Simulation summary

r²SCAN predicts that Li3TcH6 (space group Pnnm) has a plasma frequency of 1.27 eV, a rms Fermi velocity of 1.82 ×10⁵ m/s, a resistivity times mean free path of 79.3 ×10⁻¹⁶ Ω m², a lowest plasma frequency of 0.59 eV, a highest plasma frequency of 2.00 eV and a resistivity times mean free path along best axis of 31.0 ×10⁻¹⁶ Ω m².
r²SCAN gives Mg4Pd5In (space group P4/mmm) a unscreened plasma energy of free electrons of 7.11 eV, a least unscreened plasma energy over polarisations of 6.76 eV, a lowest plasmon of 12.19 eV, a plasmonic quality −ε1/ε2 at 633 nm of 1.4, a sunlight absorbed by an opaque piece of 24 % and a daylight through a 10 nm film of 47 %.
r²SCAN+rVV10 gives CsRu(NH3)6(ClO4)2Cl2 (space group R-3) a magnetisation of 0.028 T.
r²SCAN predicts that Ti6In2CO (space group Fm-3m) has a states at the Fermi level of 0.52 per eV per atom.
r²SCAN gives BiIn2MoO8 (space group Cmmm) an electrons per atom (filled shells, Bi 6s) of 1.4, a band centre from the Fermi level (filled shells, Bi 6s) of -8.94 eV, an electrons per atom (filled shells, Bi 6p) of 1.1, a band centre from the Fermi level (filled shells, Bi 6p) of -4.90 eV, an electrons per atom (filled shells, In 5s) of 0.5 and a band centre from the Fermi level (filled shells, In 5s) of -5.98 eV.
r²SCAN predicts that V2Mn3Al (space group P4/mmm) has a shear modulus of 79.0 GPa, a Young's modulus of 181 GPa, a Poisson ratio of 0.15, a density of 5.89 g/cm³, a hydrostatic bulk modulus of 85.9 GPa and a universal anisotropy index of 0.38.
r²SCAN+rVV10 predicts that Fe4Te3Se (space group Cmm2) has a hole mass (along b) of 0.73 m_e, a hole mass (along a) of 1.1 m_e and a hole mass (along c) of 18 m_e.
r²SCAN predicts that Y3Ag2Ga9 (space group Immm) has a plasma frequency of 4.27 eV, a rms Fermi velocity of 5.65 ×10⁵ m/s, a resistivity times mean free path of 16.5 ×10⁻¹⁶ Ω m², a lowest plasma frequency of 3.83 eV, a highest plasma frequency of 4.61 eV and a resistivity times mean free path along best axis of 14.6 ×10⁻¹⁶ Ω m².